compound; symmetry; system; functional; remark; net spin magnetization integrated over the cell [μ_B]; highest spin moment of any atom [μ_B]
InOBr (indium oxybromide); Pmmn; Cd_{In} center, 1 in 8; PBE+D3; doubtful: the moment doesn't fit the electron count, so bands are partly filled on this k-mesh; 0.563; 0.065
Ga2InN3; P6_3mc; Pb_{In} center, 1 in 6; HSEsol; doubtful; 0.500; 0.137
InAl2ScO6; R3; neutral V_{Al} center (site 1 of 2), 40-atom cell; RPBE; -; 2.999; 0.439
zinc-blende GaP; F-43m; neutral Ga-on-P antisite, 32-atom cell; r²SCAN+D3(BJ)-ATM; doubtful: the moment doesn't fit the electron count, so bands are partly filled on this k-mesh; 0.889; 0.095